First-principles data

Within r²SCAN+rVV10 with HSE06 band edges, Pm-3n Cr3Si(110) on Pnma MoO3(100) (remark: this method failed a lab check: a barrier's change between two metals on one substrate) is found to have an electron barrier of 0.180 eV and a hole barrier of 3.02 eV. the Bi2TeO6(010) (Cmce)/ZnS(100) (F-43m) heterointerface was studied in r²SCAN+rVV10 with HSE06 band edges, where its valence offset (film less substrate) equals -1.71 eV and its conduction offset (film less substrate) equals -2.15 eV. SrBiS2F [P4/nmm] was studied in r²SCAN+rVV10, where its magnetic moment equals 0.00 μB/atom. Within r²SCAN+rVV10, R-3m LaSb5O12(10-14) on Pm-3m SrZrO3(110) is found to have a work of separation of 1.50 J/m², a shortest distance across of 1.88 Å and an interface dipole of 0.0510 eV.